Crystal & Symmetry & Method & ΔH$_{f}$ [eV atom⁻¹] \\
\hline
RbCsGe$_{2}$Br$_{6}$ & Pm, No. 6 & GGA-PBEsol & -1.22 \\